DFT results

* monoclinic gallia, Hf-vacancy pair (Hf_Ga–V_Ga), 4-fold O-coordinated Ga site (mean distance 1.84 Å) and 4-fold O-coordinated Ga site (mean distance 1.84 Å), total magnetic moment 2 μB for q = 0 and 1 μB for q = -1: HISS (remark: it has rearranged away from the named sites; one charge is never the lowest (negative U); the host also self-traps holes; such values missed their lab check) vertical emission energy for radiative hole capture at charge state -1 1.15 eV, vertical hole photoionization energy of the defect in charge state 0 4.03 eV
* bixbyite yttrium(III) oxide, Y vacancy, Y site in a shell of 6 O, mean radius 2.28 Å, charge states -2 and -3 with net moments of 1 μB and 0 μB respectively: r²SCAN (remark: one charge is never the lowest (negative U); such energies were too low in their lab check) Eem for electron capture at q = -2 (vertical, if radiative) 2.81 eV, vertical photoionisation energy for electron release from charge state -3 4.22 eV
* α-quartz SiO2 (P3221), P on Si's site next to a vacancy of Si, net spin 2 μB at charge +1 and 1 μB at charge 0: HISS (remark: such values missed their lab check) Eem for electron capture at q = +1 (vertical, if radiative) 1.21 eV, vertical photoionisation energy for electron release from charge state 0 8.41 eV, vertical emission energy for radiative hole capture at charge state 0 0.56 eV, vertical hole photoionization energy of the defect in charge state +1 7.77 eV
* monoclinic hafnium dioxide, Sc-Cu pair (Sc_Hf–Cuᵢ), total magnetization (μB): 1 for q = +1, 0 for q = 0: HSE06 (remark: such energies were too low in their lab check) Eem for electron capture at q = +1 (vertical, if radiative) 1.49 eV, vertical photoionisation energy for electron release from charge state 0 4.57 eV
* 4H-silicon carbide, complex formed by a substitutional vanadium impurity at the Si site and a C vacancy, hexagonal-site C plus hexagonal-site Si, spin moment 1 μB at q = 0, 0 μB at q = -1: DD-r²SCAN (remark: the spin is unsure; a lower electronic state was found; such values missed their lab check) Eem for electron capture at q = 0 (vertical, if radiative) 0.93 eV, vertical photoionisation energy for electron release from charge state -1 2.21 eV, vertical emission energy for radiative hole capture at charge state -1 1.30 eV, vertical hole photoionization energy of the defect in charge state 0 2.57 eV
* gallium(III) nitride (GaN), Ge-vacancy pair (Ge_Ga–V_Ga), total magnetization (μB): 3 for q = +1, 2 for q = 0: r²SCAN (remark: the spin is unsure; such energies were too low in their lab check) Eem for electron capture at q = +1 (vertical, if radiative) 1.60 eV, vertical photoionisation energy for electron release from charge state 0 2.28 eV, vertical emission energy for radiative hole capture at charge state 0 0.09 eV, vertical hole photoionization energy of the defect in charge state +1 0.76 eV
* silicon (Si), Te-Te pair (Te_Si–Te_Si), total magnetization (μB): 0 for q = +2, 1 for q = +1: HSE06 (remark: it has rearranged away from the named sites; such energies were too low in their lab check) Eem for electron capture at q = +2 (vertical, if radiative) 0.28 eV, vertical photoionisation energy for electron release from charge state +1 0.35 eV, vertical emission energy for radiative hole capture at charge state +1 0.79 eV, vertical hole photoionization energy of the defect in charge state +2 0.85 eV
* aluminum nitride (AlN), Hf-vacancy pair (Hf_Al–V_N), total magnetization (μB): 1 for q = +1, 2 for q = 0: HISS (remark: such values missed their lab check) Eem for electron capture at q = +1 (vertical, if radiative) 1.98 eV, vertical photoionisation energy for electron release from charge state 0 3.56 eV, vertical emission energy for radiative hole capture at charge state 0 3.06 eV, vertical hole photoionization energy of the defect in charge state +1 4.64 eV